| crystal | space group | theory | intraband plasma frequency [eV] | RMS Fermi velocity [×10⁵ m/s] | electrical resistivity times electron MFP [×10⁻¹⁶ Ω m²] | lowest plasma frequency ωp [eV] | max. plasma freq. [eV] | figure of merit ρλ along the optimal transport axis [×10⁻¹⁶ Ω m²] |
|---|---|---|---|---|---|---|---|---|
| TiPd6Ag | P4/mmm | r2SCAN | 4.45 | 3.66 | 10.6 | 3.76 | 4.76 | 9.70 |